4H-SiC [P63mc], Ge on Si's site next to O on C's site, 4H polytype, charge +1, spin 1/2, on the hexagonal site of C and the quasi-cubic site of Si, about Cs symmetry, nucleus: C with 3 Si at 1.86 to 1.87 Å and 1 Ge at 1.93 Å, 1.93 Å from the atom with the most spin by DD-PBE0 on HSE06 geometries → isotropic ¹³C hyperfine coupling constant 10.1 MHz, b(¹³C) (where A∥ = a + 2b) 5.35 MHz, Voronoi spin population of the atom 0.057 electrons
diamond (C), complex formed by magnesium at a substitutional site and oxygen at a substitutional site (Mg_C–O_C), charge +2, spin 1, about C3v symmetry, nucleus: C with 4 C at 1.49 to 1.55 Å, 1.49 Å from the atom with the most spin, mean of 6 alike by HSE06 → isotropic ¹³C hyperfine coupling constant -6.74 MHz, b(¹³C) (where A∥ = a + 2b) 1.47 MHz, Voronoi spin population of the atom 0.011 electrons, site-projected net spin of s character (PAW sphere) -0.002 electrons, PAW-sphere p spin population of the atom 0.003 electrons